DFT results

1. Cu6AsPS8 (Pm): PBE+D3(BJ) (remark: doubtful: it includes the strain energy of another functional's geometry) Cu3PS4–Cu3AsS4 mixing energy (Pmn21 endmembers as reference) 1.812 meV/atom